Hafnium at the yttrium position (site 1 of 2) in tetragonal YSi₃ (I4/mmm, no. 139) (12.5% Hf) was studied in r2SCAN+SOC, where its density of electronic states g(E) within roughly 0.4 eV on either side of the Fermi level equals 0.347 states/eV per atom.

Within WC, a neutral Al-on-Pt antisite in RhPtNiAl3 (P4mm) (24-atom cell) is found to have a density of electronic states g(E) within roughly 0.4 eV on either side of the Fermi level of 0.359 states/eV per atom.

Within r2SCAN+SOC, gold at the palladium position (site 1 of 3) in monoclinic Pd₅Ca₆ (C2/m, no. 12) (1 in 15) is found to have a density of electronic states g(E) within roughly 0.4 eV on either side of the Fermi level of 0.367 states/eV per atom.

Neutral nickel on the lanthanum site in tetragonal Ni₄La₂MgGe₃ (P-4m2, no. 115) (30-atom cell) was studied in LDA, where its density of electronic states g(E) within roughly 0.4 eV on either side of the Fermi level equals 0.707 states/eV per atom.

Within vdW-DF2, a neutral carbon vacancy in rhombohedral Sc₃C (R-3m, no. 166) (36-atom cell) is found to have a density of electronic states g(E) within roughly 0.4 eV on either side of the Fermi level of 1.303 states/eV per atom.

L12 Ir₃Ti (Pm-3m, no. 221) was studied in r2SCAN+rVV10, where its density of electronic states g(E) within roughly 0.4 eV on either side of the Fermi level equals 0.689 states/eV per atom.

Within GGA-PBEsol, Zn substituting for Ni (site 3 of 4) in Ni4Cu3Al7 (Amm2) (12.5% Zn) is found to have a density of electronic states g(E) within roughly 0.4 eV on either side of the Fermi level of 0.288 states/eV per atom.

Within GGA-PBEsol, lead at the aluminum position (14-fold site) in tetragonal Al₃Fe₄Si (P4/mmm, no. 123) (1 in 12) is found to have a density of electronic states g(E) within roughly 0.4 eV on either side of the Fermi level of 0.971 states/eV per atom, a spin polarisation in the vicinity of the Fermi level of -36.11 %, a total spin moment m_s of the cell of 5.717 μB and a maximum local spin moment of 0.626 μB.

Within r²SCAN, a neutral sulfur vacancy (4-fold site) in tetragonal CuHf₄S₈ (I-4m2, no. 119) (26-atom cell) is found to have a density of electronic states g(E) within roughly 0.4 eV on either side of the Fermi level of 0.306 states/eV per atom.

Within r2SCAN+D3(BJ), a neutral yttrium interstitial in cubic Y₄AsSe₃ (Pm-3m, no. 221) (32-atom cell) is found to have a density of electronic states g(E) within roughly 0.4 eV on either side of the Fermi level of 0.429 states/eV per atom.

Within HSE06, a neutral Sn-on-Si antisite (site 2 of 7) in GeSi7C7Sn (Cm) (48-atom cell) is found to have a density of electronic states g(E) within roughly 0.4 eV on either side of the Fermi level of 0.065 states/eV per atom.

Cadmium at the indium position in trigonal InPd₃Hf₂ (P-3m1, no. 164) (1 in 6) was studied in r2SCAN+SOC, where its density of electronic states g(E) within roughly 0.4 eV on either side of the Fermi level equals 0.572 states/eV per atom.

Within HSE06, arsenic at the tin position in hexagonal Sn₃Ti₅ (P6₃/mcm, no. 193) (8.33% As) is found to have a density of electronic states g(E) within roughly 0.4 eV on either side of the Fermi level of 0.527 states/eV per atom.

Er substituting for Dy in DyNi4Cd (F-43m) (1 in 4) was studied in OFR2 (remark: not the ground state), where its density of electronic states g(E) within roughly 0.4 eV on either side of the Fermi level equals 1.196 states/eV per atom, its spin polarisation in the vicinity of the Fermi level equals -31.73 %, its total spin moment m_s of the cell equals 17.92 μB and its maximum local spin moment equals 4.710 μB.

Within rev-vdW-DF2, tetragonal Pt₅Ba₂Si (I4mm, no. 107) is found to have a density of electronic states g(E) within roughly 0.4 eV on either side of the Fermi level of 0.385 states/eV per atom.

Tungsten at the iridium position in B2 AlIr (1 in 16) was studied in r2SCAN+rVV10 (remark: doubtful: a missing or small moment may come from starting with too little spin, or none), where its density of electronic states g(E) within roughly 0.4 eV on either side of the Fermi level equals 0.236 states/eV per atom.

A neutral C interstitial in NaBa3Ru2O9 (P-3m1) (30-atom cell) was studied in LDA, where its density of electronic states g(E) within roughly 0.4 eV on either side of the Fermi level equals 0.502 states/eV per atom.

hexagonal Fe₂B₃ (P6₃/mmc, no. 194) was studied in GGA-PBEsol, where its density of electronic states g(E) within roughly 0.4 eV on either side of the Fermi level equals 0.389 states/eV per atom.

Within HSE12+SOC, tin at the titanium position in L10 AlTi (1 in 16) is found to have a density of electronic states g(E) within roughly 0.4 eV on either side of the Fermi level of 0.471 states/eV per atom.

Within HSE06, a neutral H interstitial in V15Pt (Pm-3m) (32-atom cell) is found to have a density of electronic states g(E) within roughly 0.4 eV on either side of the Fermi level of 0.981 states/eV per atom.

Within HSE06, monoclinic Al₆NiTi (C2, no. 5) is found to have a density of electronic states g(E) within roughly 0.4 eV on either side of the Fermi level of 0.297 states/eV per atom.

Within r2SCAN+SOC, cubic Cu₃MoTe₄ (P-43m, no. 215) is found to have a density of electronic states g(E) within roughly 0.4 eV on either side of the Fermi level of 0.709 states/eV per atom.

Within HSE06, a neutral calcium vacancy (13-fold site) in monoclinic Mg₄Ca₃Ge₄ (C2/m, no. 12) (33-atom cell) is found to have a density of electronic states g(E) within roughly 0.4 eV on either side of the Fermi level of 0.147 states/eV per atom.

Within HSE06, hexagonal ZnTi₆Te₂ (P-62m, no. 189) is found to have a density of electronic states g(E) within roughly 0.4 eV on either side of the Fermi level of 0.511 states/eV per atom.